We ran G0W0@r²SCAN + r²SCAN relaxation energies on hydrogen at the oxygen position in o-HfO₂ in Pca2₁ (lattice site of multiplicity 4 and Wyckoff letter a, bonded to 4 Hf and 3 O, bond lengths averaging 2.33 Å) (remark: the carriers may be the host's own; the host's gap may be too narrow; the carriers probably lie mostly on the host's atoms; not converged with the cell's size; not checked against measurements) and found that its (−/+) charge transition level above the VBM is 5.17 eV.
When a vacancy of B beside a vacancy of N in free-standing monolayer h-BN is calculated with rev-vdW-DF2 (remark: such values missed their lab check), the (0/+) charge transition level above the VBM is -1.21 eV, the position of the +1/0 defect transition level relative to E_vac is -7.18 eV, the (−/0) charge transition level above the VBM is 2.18 eV and the position of the 0/-1 defect transition level relative to E_vac is -3.79 eV.
We ran HSE06 on vanadium at the lanthanum position in hexagonal La₂O₃ (remark: less sure for a partly filled d or f shell; r2SCAN misplaces the host's 4f levels; the host's gap may be too narrow; this method missed its lab check) and found that its (+/2+) charge transition level above the VBM is 2.47 eV, its (+/2+) charge transition level below the CBM is 2.81 eV, its (0/+) charge transition level above the VBM is 3.02 eV, its (0/+) charge transition level below the CBM is 2.25 eV, its (−/0) charge transition level above the VBM is 4.29 eV and its (−/0) charge transition level below the CBM is 0.99 eV.
We ran HSE06 on Ru_Mo in free-standing monolayer 2H-MoS₂ (remark: a charge is only barely stable; such values missed their lab check) and found that its (+/2+) charge transition level above the VBM is 0.02 eV, its (+/2+) charge transition level below the CBM is 2.20 eV and its position of the +2/+1 defect transition level relative to E_vac is -6.36 eV.
We ran r²SCAN+rVV10 with spin–orbit coupling on silver atom replacing tin in a free-standing SnO monolayer (remark: an unsure charge correction; such values missed their lab check) and found that its (+/2+) charge transition level above the VBM is -0.95 eV, its (+/2+) charge transition level below the CBM is 4.36 eV and its position of the +2/+1 defect transition level relative to E_vac is -6.81 eV.
We ran HISS on As on Si's site next to interstitial H in alpha-quartz SiO2 in P3221 (net spin 0 μB at charge +2 and 1 μB at charge +1) (remark: it has rearranged away from the named sites; one charge is never the lowest (negative U); the pair isn't bound at some charges; this method missed its lab check) and found that its (+/2+) charge transition level above the VBM is 3.75 eV and its (+/2+) charge transition level below the CBM is 5.22 eV.
We ran r²SCAN+rVV10 on Ga on W's site in free-standing monolayer 2H-WS2 (remark: such values missed their lab check) and found that its (2−/−) charge transition level above the VBM is 2.09 eV, its (2−/−) charge transition level below the CBM is -0.12 eV and its position of the -1/-2 defect transition level relative to E_vac is -3.86 eV.
We ran r²SCAN on the complex formed by the indium vacancy and nitrogen at the oxygen position in ZnGaInO₄ in P2/m (ordered cations, ground-state configuration in each charge state) (remark: depends on the cell's size; not checked against measurements) and found that its (+/2+) charge transition level above the VBM is 1.24 eV, its dε(+2/+1)/dP, referenced to the VBM is -48 meV/GPa and its pressure coefficient of the depth of the (+2/+1) charge transition level below the conduction band edge is 68 meV/GPa.
We ran DD-r²SCAN on nickel at the silicon position in zinc-blende SiC (spin-polarized, total moment 2 μB at charge state 0 and 3 μB at charge state -1) and found that its (−/0) charge transition level above the VBM is 1.06 eV and its (−/0) charge transition level below the CBM is 1.55 eV.
We ran HSE06 on gold at the silicon position in β-Si₃N₄ in P6₃/m (overall spin moment 0 μB when the defect charge is -1, 1 μB when it is -2, metastable arrangement when it is -1) and found that its (2−/−) charge transition level above the VBM is 2.14 eV and its (2−/−) charge transition level below the CBM is 3.62 eV.
When the complex formed by the oxygen vacancy and carbon at the oxygen position in ZrHfO₄ in Pc (chemically ordered alloy, most stable configuration at every charge state) is calculated with r²SCAN (remark: its two charges lie on unlike sites or axes; not checked against measurements), the (0/2+) charge transition level above the VBM is 2.14 eV, the dε(+2/0)/dP, referenced to the VBM is 2 meV/GPa and the pressure coefficient of the depth of the (+2/0) charge transition level below the conduction band edge is 11 meV/GPa.
When silicon at an interstitial site in cubic Y₂O₃ is calculated with r²SCAN with HSE06 band edges (remark: a lower state may be missing; a charge may not be stable; the host's gap may be too narrow), the (−/0) charge transition level above the VBM is 4.80 eV, the (−/0) charge transition level below the CBM is 0.85 eV, the (2−/−) charge transition level above the VBM is 4.83 eV and the (2−/−) charge transition level below the CBM is 0.83 eV.
When the complex formed by oxygen at an interstitial site and selenium at a substitutional site in Si-I (spin-polarized, total moment 0 μB at charge state +2 and 1 μB at charge state +1) is calculated with r²SCAN (remark: this method missed its lab check), the (+/2+) charge transition level above the VBM is 0.27 eV and the (+/2+) charge transition level below the CBM is 0.51 eV.
We ran HSE06 on phosphorus at the oxygen position in β-Ga₂O₃ in C2/m (Wyckoff letter i, multiplicity 4, bonded to 3 Ga, mean bond length 1.87 Å) (remark: the host's gap may be too narrow; not checked against measurements) and found that its (−/+) charge transition level above the VBM is 3.72 eV and its (−/+) charge transition level below the CBM is 0.50 eV.
When B on Ga's site next to a vacancy of Ga in wurtzite GaN in P63mc (net spin 1 μB at charge -2 and 0 μB at charge -3) is calculated with r²SCAN (remark: this method missed its lab check), the (3−/2−) charge transition level above the VBM is 1.78 eV and the (3−/2−) charge transition level below the CBM is 0.59 eV.
We ran r²SCAN with HSE06 band edges on oxygen at the phosphorus position in zinc-blende GaP in F-43m (remark: this method missed its lab check) and found that its (0/+) charge transition level above the VBM is 1.29 eV, its (0/+) charge transition level below the CBM is 0.97 eV, its (−/0) charge transition level above the VBM is 1.62 eV and its (−/0) charge transition level below the CBM is 0.64 eV. When GaP (F-43m) is measured, the defect level above the valence band is 1.4515 eV (for O, donor, photoneutralization threshold) and the defect level below the conduction band is 0.897 eV (for O, donor).
We ran dielectric-dependent range-separated hybrid r²SCAN on Hf-substitutional Mn in freestanding ML 1T-HfS₂ (remark: the defect holds the carrier little better than the perfect sheet does; such values missed their lab check) and found that its (0/2+) charge transition level above the VBM is 0.22 eV, its (0/2+) charge transition level below the CBM is 2.83 eV and its position of the +2/0 defect transition level relative to E_vac is -7.27 eV.
When interstitial O in amorphous Ga-Zn oxide (Ga:Zn = 1:5) (at a site where it rests at charge 0 as a peroxide ion, with O bonded to Zn at 1.93 Å, Zn at 2.08 Å, and O bonded to Zn at 1.94 Å, Zn at 1.98 Å) is calculated with r²SCAN (remark: a learned potential made the glass; not checked against measurements, and a related check on crystals missed; one site in one model; includes a lasting rearrangement of the glass), the (2−/0) charge transition level above the VBM is 0.32 eV.
We ran DD-RSH-CAM on hydrogen at an interstitial site in B-Nb₂O₅ in C2/c (remark: a lower state may be missing; not checked against measurements) and found that its (0/+) charge transition level above the VBM is 4.12 eV, its (0/+) charge transition level below the CBM is 0.84 eV, its (−/0) charge transition level above the VBM is 4.67 eV and its (−/0) charge transition level below the CBM is 0.30 eV.
We ran DD-RSH-CAM on lead at the tantalum position in B-Ta₂O₅ (remark: spin-orbit coupling matters here, and is left out; the carriers may be the host's own; a charge may not be stable; this method missed its lab check) and found that its (0/+) charge transition level above the VBM is 1.11 eV and its (0/+) charge transition level below the CBM is 4.54 eV.